First-principles data

compound	space group	system	method	remark	result
Nb<sub>4</sub>NiPt	P4mm, No. 99	-	MACE-MPA-0 (machine-learned potential)	-	incompressibility 204 GPa
InPd4BiSb2	Imm2	-	PET-MAD-S 1.6 (machine-learned potential)	-	incompressibility 95 GPa
ScFe4As2	P42/mnm	(100) surface, 6.9 Å film	MGGAC	-	net magnetization 1.45 Bohr magnetons per atom
Y3Ir7Ni2	C2/m	neutral Y vacancy (20-fold site), 36-atom cell	DFT-r2SCAN	-	average DOS within approximately ±0.4 eV of the Fermi level 0.844 states/eV per atom
In4Ga3P2As5	R3m	-	DFT-r2SCAN	-	a 4.141 Å; unit cell dimension c 71.44 Å
Ba<sub>2</sub>Se<sub>4</sub>V	P2<sub>1</sub>/m, No. 11	-	PET-OMat-S (machine-learned potential)	-	E<sub>f</sub> -1.46 eV per atom
cinnabar (HgS)	P3221	Cd substituting for Hg, 8.33% Cd	HSE06+D3	-	a 4.175 Å; unit cell dimension c 9.601 Å; average distance from the dopant site to its 2 nearest neighbors 2.493 Å; per-atom volume change ΔV/V<sub>0</sub> -2.695 %
Ge<sub>3</sub>Sn<sub>4</sub>	P1, No. 1	-	DFT-HSE06	-	average DOS within approximately ±0.4 eV of the Fermi level 0.052 states/eV per atom
WZ InP	-	gold substituting for indium (Au<sub>In</sub>), 1 in 18	DFT-r2SCAN	-	a 4.144 Å; unit cell dimension c 6.855 Å; average distance from the dopant site to its 4 nearest neighbors 2.437 Å; per-atom volume change ΔV/V<sub>0</sub> -1.051 %
(010) FeNb<sub>2</sub>O<sub>6</sub> surface	C2/m, No. 12	7.5 Å film	DFT-r2SCAN	-	largest on-site spin moment 3.511 Bohr magnetons
Cs2PtP2	Cmcm	neutral P vacancy, 30-atom cell	DFT-HSE06	doubtful: a missing or small moment may come from starting with too little spin, or none	calculated width of the largest electronic gap close to E<sub>F</sub> 0.753 eV; calculated electronic gap between occupied and empty levels 0.000 eV
(100) O<sub>3</sub>SrTc surface	C2/m, No. 12	18.2 Å film	DFT (LDA)	-	ionisation energy 3.47 eV
Ge<sub>2</sub>PdYZn	I-4m2, No. 119	neutral zinc monovacancy (V<sub>Zn</sub>), 25-atom cell, from the pure elements	DFT-r2SCAN	-	E<sub>form</sub> 0.27 eV
BaGe<sub>2</sub>Sb<sub>2</sub>	C2/m, No. 12	-	DFT-PBEsol	-	incompressibility 45 GPa
ordered Sn<sub>0.625</sub>Ge<sub>0.375</sub>O	Pmm2, No. 25	-	TM	doubtful: the gap is so narrow that the bands may be inverted	hole effective mass m<sub>h</sub>* harmonically averaged over directions 1.046 m_e
(11-20) BiCdSb surface	P3m1, No. 156	8.5 Å film	DFT (LDA)	-	average DOS within approximately ±0.2 eV of the Fermi level 0.251 states/eV per atom
Cs<sub>2</sub>K<sub>2</sub>Sb<sub>2</sub>Zn	R-3m, No. 166	neutral antimony monovacancy (V<sub>Sb</sub>), 28-atom cell	DFT-r2SCAN	-	average nearest-neighbor outward relaxation at the defect site 0.113 Å; largest atomic shift in the host crystal 0.633 Å
FeK<sub>2</sub>O<sub>4</sub>Tl	I-4, No. 82	titanium substituting for iron (Ti<sub>Fe</sub>), 1 in 4	DFT-HSE06	not the ground state; doubtful: the moment doesn't fit the electron count, so bands are partly filled on this k-mesh	calculated width of the largest electronic gap close to E<sub>F</sub> 1.898 eV; calculated electronic gap between occupied and empty levels 0.000 eV; total magnetization of the cell 14.25 Bohr magnetons; largest on-site spin moment 4.063 Bohr magnetons
kotulskite (PdTe)	-	-	r2SCAN-L	-	average DOS within approximately ±0.4 eV of the Fermi level 0.545 states/eV per atom
HgTe<sub>3</sub>Zn<sub>2</sub>	I-4m2, No. 119	-	Stillinger-Weber (force field)	-	minimum optical phonon frequency ω<sub>min</sub> at the Γ point (imaginary modes negative) 51.44 cm-1
Al<sub>4</sub>Ga<sub>3</sub>La<sub>2</sub>Zn	P-4m2, No. 115	tin substituting for gallium (Sn<sub>Ga</sub>) (5-fold site), 1 in 12	PET-OMAD-S (machine-learned potential)	-	energy of substitution 0.50 eV
AgCu<sub>2</sub>LiSe<sub>4</sub>Zr	P-42m, No. 111	-	WC	-	calculated E<sub>g</sub> 1.25 eV
(010) AlTi<sub>2</sub> surface	Pnma, No. 62	9.0 Å film	MS-B86bl	-	average DOS within approximately ±0.2 eV of the Fermi level 1.147 states/eV per atom
Cl<sub>6</sub>Cs<sub>2</sub>Pb	P-3, No. 147	neutral chlorine monovacancy (V<sub>Cl</sub>), 27-atom cell	DFT-PBEsol	-	calculated width of the largest electronic gap close to E<sub>F</sub> 2.896 eV; calculated electronic gap between occupied and empty levels 0.000 eV